Calculated properties

compound & symmetry & system & functional & result \\
\hline
Au$_{3}$Cu$_{2}$ & P$\bar{3}$m1 & [11$\bar{2}$0] axis strained uniaxially by +3.6% & EAM (force field) & energy relative to the unstrained cell 0.995 meV/atom; uniaxial stress, positive in tension 0.843 GPa \\
Al6BAs7 & R3m & +2.25% biaxial strain in the (0001) plane, other dimensions held & DFT (PBEsol) & energy relative to the unstrained cell 11.68 meV/atom; mean in-plane stress, positive in tension 3.672 GPa \\
Y$_{4}$RuNi$_{3}$ & I4/mmm & +1.5% biaxial strain in (001), no Poisson relaxation & SevenNet-0 (machine-learned potential) & energy relative to the unstrained cell 5.906 meV/atom; mean in-plane stress, positive in tension 3.136 GPa \\
BeCu$_{2}$GeS$_{4}$ & I$\bar{4}$ & -0.5% biaxial strain parallel to (001) & PET-OMat-S+D3(BJ) (machine-learned potential) & energy relative to the unstrained cell 0.306 meV/atom; mean in-plane stress, positive in tension -0.591 GPa \\
Nb$_{2}$Se$_{3}$ & P2$_{1}$/m & +3.6% biaxial strain in (100), no Poisson relaxation & MACE-MPA-0 (machine-learned potential) & energy relative to the unstrained cell 26.47 meV/atom; mean in-plane stress, positive in tension 5.260 GPa \\
barium tetragermanate & P321 & +1.6% biaxial strain parallel to (11$\bar{2}$0) & MACE-MPA-0 (machine-learned potential) & energy relative to the unstrained cell 3.500 meV/atom; mean in-plane stress, positive in tension 2.510 GPa \\
ordered HgSe$_{0.8}$Te$_{0.2}$ & R3m & +3% biaxial strain in (0001), no Poisson relaxation & PET-MAD-S 1.6 (machine-learned potential) & energy relative to the unstrained cell 16.41 meV/atom; mean in-plane stress, positive in tension 2.652 GPa \\
Co5Al7 & Amm2 & +4.5% shear strain between [100] and [010] & MACE-MPA-0 (machine-learned potential) & energy relative to the unstrained cell 7.714 meV/atom; shear stress 4.295 GPa \\